Simulation summary

1. Be4SiC3N8 (C2): r2SCAN static εr 8.4
2. ZnInGaSe3Te (P1): r2SCAN static εr 10.4
3. BaMgPH (P63mc): PBEsol static εr 12.9
4. TaNO (C2/m), -0.8% biaxial strain in the (001) plane: r2SCAN static εr 32.2
5. LiO2Cl (Cmcm): PBEsol static εr 5.2
6. Be2PN3 (Cmc21), -0.75% strain applied along the [001] axis: r2SCAN+D3(BJ)-ATM static εr 8.5
7. BeCd3Se2Te2 (C2): PBEsol (remark: doubtful) static εr 11.3
8. AgAlSnS4 (I-4): r2SCAN static εr 8.4